Simulation summary

[r²SCAN] tetragonal LaMgZnGe2 (space group I-4m2): average volume per atom = 21.0 Å³/atom
[r²SCAN] hexagonal YScRu (space group P-62m): imaginary part of the dielectric constant due to interband transitions at 3 eV = 18, imaginary part of the dielectric constant due to interband transitions at 5 eV = 5.6
[r2SCAN+rVV10] orthorhombic Cs2As3 (space group Fmmm): 5p-projected electron count per Cs site in the occupied bands = 6.0, mean energy of the filled cesium 5p states measured from the valence band edge = -9.52 eV, 4s-projected electron count per As site in the occupied bands = 1.7, mean energy of the filled arsenic 4s states measured from the valence band edge = -10.78 eV, 4p-projected electron count per As site in the occupied bands = 3.7, mean energy of the filled arsenic 4p states measured from the valence band edge = -2.86 eV
[r²SCAN] tetragonal Fe2RhPd (space group P4/mmm): iron site moment = 3.38 μ_B, rhodium site moment = 0.96 μ_B, palladium site moment = 0.39 μ_B
[HSE06] Ca9Ga10Nb2Si6O42 (space group P1): largest magnitude of the magnetisation integrated over one O-centred atomic sphere = 0.60 μ_B
[r²SCAN] orthorhombic ZrFeZn (space group Imma): zirconium site moment = -0.64 μ_B, iron site moment = 2.61 μ_B, zinc site moment = -0.04 μ_B
[r2SCAN+U] monoclinic CrSO4·3H2O (space group Cc): density-of-states mass of conduction electrons = 15 mₑ, CB effective density of states at 300 K = 1.5e+21 cm^-3, ΔE to next CB (same spin) = 0.00 eV, effective hole mass for density of states calculations = 27 mₑ, N_v at 300 K = 3.6e+21 cm^-3, energy separation to the next valence band of the same spin = 0.00 eV
[r²SCAN] rhombohedral In2Sn (space group R-3m): In–Sn nearest-neighbor distance = 3.00 angstrom
[r2SCAN shifted to the HSE06 gap] AgMgRhCl6 (space group P-31c): RI (long-wavelength limit) = 2.07, high-frequency dielectric constant ε_∞ = 4.30, index of refraction at 589 nm = 2.19, long-wavelength birefringence = 0.005, birefringence at 589 nm = 0.001, Abbe's number = 9.5
[r2SCAN+rVV10] Rb6BaBr8 (space group Fm-3m): E_f = -2.06 eV/atom
[r2SCAN+rVV10] monoclinic CuZn(OH)3Cl (space group P2_1/m): C11 = 106 GPa, C12 = 43.5 GPa, C13 = 19.9 GPa, C22 = 108 GPa, C23 = 22.4 GPa, C33 = 56.7 GPa
[r²SCAN] monoclinic La4AuC (space group C2/c): occupied C 2p band center relative to the Fermi level = -2.04 eV